DFT results

ordered Hf0.75Zr0.25VGe (I4mm, no. 107); PET-OMat-S (machine-learned potential); formation energy per atom: -0.6 eV atom⁻¹
GaYLaSi (Amm2, no. 38); MACE-MPA-0 (machine-learned potential); formation energy per atom: -0.7 eV atom⁻¹
GeSi8C (R3m, no. 160); TM (remark: doubtful: it includes the strain energy of another functional's geometry); formation energy per atom: 0.2 eV atom⁻¹
SrGeO2 (Pmmn, no. 59); r²SCAN+rVV10; formation energy per atom: -2.3 eV atom⁻¹
Bi2Mg2Sr (P-3m1, no. 164); PET-MAD-S 1.6 (machine-learned potential); formation energy per atom: -0.8 eV atom⁻¹
CoFe2Mn (R-3m, no. 166); DFT-r2SCAN; formation energy per atom: 0.1 eV atom⁻¹
BiSrNa (F-43m, no. 216); DFT-r2SCAN; formation energy per atom: -0.9 eV atom⁻¹
ordered Ti0.5Hf0.5Cr2 (F-43m, no. 216); DFT-HSE06; formation energy per atom: 0.7 eV atom⁻¹
SnZr2S6 (C2/m, no. 12); rVV10; formation energy per atom: -1.3 eV atom⁻¹
LaCa2Se3 (Immm, no. 71); DFT (LDA); formation energy per atom: -2.1 eV atom⁻¹
Nb3CON (Imm2, no. 44); DFT-PBEsol; formation energy per atom: -1.2 eV atom⁻¹
AgZnSrBa (F-43m, no. 216); DFT-PBEsol; formation energy per atom: -0.2 eV atom⁻¹
ordered Sn0.4Ge0.6S0.2Se0.8 (R3m, no. 160); DFT-r2SCAN (remark: doubtful: it relaxed to a cell whose proportions differ from the given one's by over 8%); formation energy per atom: -0.3 eV atom⁻¹
PbRbSbBr4Cl2 (C2, no. 5); PET-MAD-S 1.6 (machine-learned potential); formation energy per atom: -1.3 eV atom⁻¹
HgAg2SiSe4 (I-42m, no. 121); PET-OMAD-S (machine-learned potential); formation energy per atom: -0.2 eV atom⁻¹
CuLaC2 (Amm2, no. 38); DFT (LDA) (remark: doubtful: it includes the strain energy of another functional's geometry); formation energy per atom: 0.0 eV atom⁻¹
NbTa4HfC6 (P3m1, no. 156); DFT-PBEsol; formation energy per atom: -0.7 eV atom⁻¹
AlTa2Zr3 (Cmmm, no. 65); r²SCAN+rVV10; formation energy per atom: 0.0 eV atom⁻¹
PtCs2Cl2Br2 (Pmm2, no. 25); DFT-HSE06; formation energy per atom: -1.5 eV atom⁻¹
half-Heusler IrZrAs; SCAN+rVV10; formation energy per atom: -1.1 eV atom⁻¹
ordered Rb0.5K0.5AgSe (P-3m1, no. 164); optPBE-vdW; formation energy per atom: -0.7 eV atom⁻¹
Ba2CN2BrI (Cm, no. 8); DFT-PBEsol; formation energy per atom: -1.4 eV atom⁻¹
ordered MgSn0.5Si0.5P2 (I-4, no. 82); DFT-HSE06; formation energy per atom: -0.4 eV atom⁻¹
ZnNiAgLa (R3m, no. 160); DFT-r2SCAN; formation energy per atom: -0.2 eV atom⁻¹
YSrO4 (Cm, no. 8); DFT-HSE06; formation energy per atom: -2.3 eV atom⁻¹
ordered Ga0.25Al1.75NP (R3m, no. 160); DFT-r2SCAN; formation energy per atom: -0.8 eV atom⁻¹
HfTiMoPd (P4mm); DFT-r2SCAN; formation energy per atom: -0.4 eV atom⁻¹
ZrMg2O4 (C2/m, no. 12); DFT-PBEsol; formation energy per atom: -3.0 eV atom⁻¹
Ti3Te (Cmcm, no. 63); DFT-HSE06; formation energy per atom: -0.4 eV atom⁻¹
Zn2Pb3Te5 (I-4m2, no. 119); r²SCAN+rVV10; formation energy per atom: -0.3 eV atom⁻¹
CsPN2 (Fd-3m, no. 227); PET-OMat-S (machine-learned potential); formation energy per atom: -0.4 eV atom⁻¹
In5As3SO2 (Pmm2, no. 25); MACE-MPA-0+D3(BJ) (machine-learned potential); formation energy per atom: -0.5 eV atom⁻¹